BiAsO4 (space group P21/c) by HSE06 -> calculated smallest direct gap 4.97 eV, calculated SOC-corrected band gap 4.31 eV, density 7.04 g/cm^3, energy above the lowest-energy combination of other phases 10 meV per atom [experiment: density 7.14 g/cm³ (monoclinic, 298 K)]
monoclinic IrP₂O₆ (space group C2/c, no. 15) by HSE06 -> calculated smallest direct gap 3.37 eV, calculated SOC-corrected band gap 3.18 eV
triclinic ordered SbTe₀.₅Se₁.₅ (space group P1, no. 1) by HSE06 -> calculated smallest direct gap 1.08 eV, calculated SOC-corrected band gap 1.00 eV
Li2Ca5(CO3)6·2H2O (space group P21/c) by HSE06+D3 -> calculated smallest direct gap 6.57 eV, density 2.47 g/cm^3, energy above the lowest-energy combination of other phases 21 meV per atom
orthorhombic B₃AsP₂ (space group Cmc2₁, no. 36) by HSE06 -> calculated smallest direct gap 1.81 eV, calculated SOC-corrected band gap 1.77 eV
ZnAl2SnP4 (space group I-42m) by HSE06 -> calculated smallest direct gap 2.28 eV, calculated SOC-corrected band gap 1.98 eV
orthorhombic Li₂TiN₂ (space group Pmma, no. 51) by HSE06 -> calculated smallest direct gap 2.80 eV
triclinic Rb₄Nb₄SbO₆(B₂O₅)₃(BO₃) (space group P1, no. 1) by HSE06 -> calculated smallest direct gap 4.55 eV, calculated SOC-corrected band gap 4.52 eV